Computed values

DD-RSH-CAM predicts that a neutral Na vacancy (site 1 of 4) in Na4TiO4 in P-1 (36-atom cell) has a computed largest energy gap near the Fermi level of 3.639 eV, a computed electronic gap between occupied and empty levels of 3.346 eV, a total spin moment ms of the cell of 1 μB and a maximum atom-resolved spin moment of 0.778 μB.
HSE06+D3(BJ) gives a neutral Te-on-Se antisite (site 4 of 7) in W3MoSe7Te in Pm (24-atom cell) a computed largest energy gap near the Fermi level of 1.304 eV and a computed electronic gap between occupied and empty levels of 1.304 eV.
hybrid DFT (HSE06) predicts that Ba₆Ge₂O in P2₁/c (remark: doubtful) has a computed largest energy gap near the Fermi level of 0.342 eV and a computed electronic gap between occupied and empty levels of 0.342 eV.
DFT (r2SCAN) gives Fr₂AsCl₅ in I4mm a computed largest energy gap near the Fermi level of 3.496 eV and a computed electronic gap between occupied and empty levels of 3.496 eV.
HSE12 predicts that oxygen-site germanium (next to 6 Ba) in Ba₃SiO₅ in I4/mcm (1 out of 20) (remark: doubtful: the run may have ended in a false, metastable or unconverged electronic or spin state) has a computed largest energy gap near the Fermi level of 1.544 eV and a computed electronic gap between occupied and empty levels of 0.000 eV.
hybrid DFT (HSE06) gives RbK₄CuSb₂ in R3̄m a computed largest energy gap near the Fermi level of 1.482 eV and a computed electronic gap between occupied and empty levels of 1.482 eV.
SCAN+rVV10 gives oxygen-site bromine in α-cristobalite GeO₂ in P4₁2₁2 (1 out of 16) a computed largest energy gap near the Fermi level of 1.999 eV and a computed electronic gap between occupied and empty levels of 0.755 eV. When undoped GeO2 (rutile, P42/mnm) is measured, the band gap is 4.68 eV.
hybrid DFT (HSE06) predicts that Ag substituting for Sc in wolframite-type ScTaO4 in P2/c (25% Ag) has a computed largest energy gap near the Fermi level of 2.986 eV, a computed electronic gap between occupied and empty levels of 1.640 eV, a total spin moment ms of the cell of 2 μB and a maximum atom-resolved spin moment of 0.881 μB.
hybrid DFT (HSE06) gives cadmium-site indium (site 1 of 2) in Cd₂HgSe₃ in R3 (1 out of 8) a computed largest energy gap near the Fermi level of 0.640 eV and a computed electronic gap between occupied and empty levels of 0.000 eV.
HISS gives a neutral radium monovacancy in a sheet of RaGa₂Br₆ (cell size N_atoms = 36) a computed largest energy gap near the Fermi level of 3.749 eV, a computed electronic gap between occupied and empty levels of 0.048 eV, a total spin moment ms of the cell of 2 μB and a maximum atom-resolved spin moment of 0.074 μB.
hybrid DFT (HSE06) predicts that aluminum-site gallium in Sr₃Al₂As₄ in C2/c (1 out of 8) has a computed largest energy gap near the Fermi level of 1.780 eV and a computed electronic gap between occupied and empty levels of 1.780 eV.
DFT (r2SCAN) gives a neutral Ga-on-Sc antisite (site 1 of 2) in Y3Sc2GaN6 in Cm (36-atom cell) a computed largest energy gap near the Fermi level of 1.303 eV and a computed electronic gap between occupied and empty levels of 1.303 eV.
hybrid DFT (HSE06) predicts that Cu₅As₂O₁₀ in P1̄ has a computed largest energy gap near the Fermi level of 3.053 eV, a computed electronic gap between occupied and empty levels of 3.053 eV and a maximum atom-resolved spin moment of 0.772 μB.
hybrid DFT (HSE06) predicts that a neutral antimony monovacancy (site 3 of 3) in In₆AlSb₇ in R3 (cell size N_atoms = 42) (remark: doubtful) has a computed largest energy gap near the Fermi level of 0.551 eV and a computed electronic gap between occupied and empty levels of 0.000 eV.
CAM-B3LYP gives rubidium-site potassium in Rb₂ZrBr₆ in I4/m (1 out of 8) a computed largest energy gap near the Fermi level of 6.897 eV and a computed electronic gap between occupied and empty levels of 6.897 eV.
hybrid DFT (HSE06) gives a neutral hafnium antisite on the barium site (6-fold site) in Ba₂HfS₄ in P2₁/m (cell size N_atoms = 28) a computed largest energy gap near the Fermi level of 2.447 eV, a computed electronic gap between occupied and empty levels of 0.557 eV, a total spin moment ms of the cell of 2 μB and a maximum atom-resolved spin moment of 0.682 μB.
DFT (r2SCAN) predicts that CsAg3F6 in P1 has a computed largest energy gap near the Fermi level of 1.858 eV.
DFT-PBEsol predicts that a neutral oxygen monovacancy (3-fold site) in ScAgCr₂O₈ in I4̄m2 (cell size N_atoms = 36) has a computed largest energy gap near the Fermi level of 0.785 eV and a computed electronic gap between occupied and empty levels of 0.153 eV.
DFT (r2SCAN) gives BeZnTe₂ in Cm a computed largest energy gap near the Fermi level of 2.366 eV and a computed electronic gap between occupied and empty levels of 2.366 eV.
DFT (r2SCAN) gives a neutral sulfur monovacancy (site 2 of 3) in Al₂S₃ in C2/m (cell size N_atoms = 60) a computed largest energy gap near the Fermi level of 1.474 eV and a computed electronic gap between occupied and empty levels of 1.474 eV. As measured, undoped Al2S3 (P61) has a band gap of 4.1 eV.
hybrid DFT (HSE06) gives barium-site rubidium in BaSb₂P in C2/m (1 out of 8) a computed largest energy gap near the Fermi level of 0.298 eV and a computed electronic gap between occupied and empty levels of 0.000 eV.
hybrid DFT (HSE06) predicts that Li₃Ta₃O₈N in P1 (two solute atoms far from each other) has a computed largest energy gap near the Fermi level of 2.910 eV, a computed electronic gap between occupied and empty levels of 2.910 eV, a total spin moment ms of the cell of 2 μB and a maximum atom-resolved spin moment of 1.448 μB.
DD-r2SCANH gives Zn₅S₂SeTe₂ in R3m a computed largest energy gap near the Fermi level of 1.702 eV and a computed electronic gap between occupied and empty levels of 1.702 eV.
HSEsol predicts that a neutral Y vacancy (site 1 of 2) in Y2InAlN4 in Pm (32-atom cell) (remark: doubtful) has a computed largest energy gap near the Fermi level of 0.802 eV.
HSEsol gives a neutral selenium antisite on the tellurium site (site 1 of 3) in MgCd₃SeTe₃ in R3m (cell size N_atoms = 32) a computed largest energy gap near the Fermi level of 1.403 eV and a computed electronic gap between occupied and empty levels of 1.403 eV.
DD-r2SCANH gives a neutral magnesium monovacancy in FrLiMgTe₂ in I4̄m2 (cell size N_atoms = 25) a computed largest energy gap near the Fermi level of 2.611 eV, a computed electronic gap between occupied and empty levels of 0.000 eV, a total spin moment ms of the cell of 2 μB and a maximum atom-resolved spin moment of 0.289 μB.
B3LYP predicts that a neutral potassium monovacancy (8-fold site) in K₂NaBP₂ in C2/m (cell size N_atoms = 36) (remark: doubtful: the k-mesh, or the interpolation on it, may be too coarse) has a computed largest energy gap near the Fermi level of 2.125 eV, a total spin moment ms of the cell of 1 μB and a maximum atom-resolved spin moment of 0.086 μB.
hybrid DFT (HSE06) predicts that germanium-site arsenic (site 3 of 5) in SnGe₅Si₈ in Imm2 (1 out of 10) (remark: doubtful: the k-mesh, or the interpolation on it, may be too coarse) has a computed largest energy gap near the Fermi level of 0.745 eV.
DD-r2SCANH gives a neutral Se-on-Sn antisite in Pb3SnSSe3 in P1 (32-atom cell) (remark: doubtful: the cells may differ in a second way, such as a distortion that only some of them made, so their differences needn't come from the stated change) a computed largest energy gap near the Fermi level of 0.724 eV and a computed electronic gap between occupied and empty levels of 0.724 eV.
hybrid DFT (HSE06) predicts that silicon-site titanium in chalcopyrite ZnSiAs₂ in I4̄2d (12.5% Ti doping) has a computed largest energy gap near the Fermi level of 1.631 eV and a computed electronic gap between occupied and empty levels of 1.631 eV. In the lab, undoped ZnSiAs2 (chalcopyrite, I-42d) shows a band gap of 1.7 eV (298 K).
DFT (r2SCAN) predicts that antimony-site selenium (next to 4 Al) in InAl₃P₂Sb₂ in R3m (1 out of 8) has a computed largest energy gap near the Fermi level of 0.903 eV and a computed electronic gap between occupied and empty levels of 0.000 eV.
HSE03 predicts that GeTi3O8 in P2/m has a computed largest energy gap near the Fermi level of 2.837 eV and a computed electronic gap between occupied and empty levels of 2.837 eV.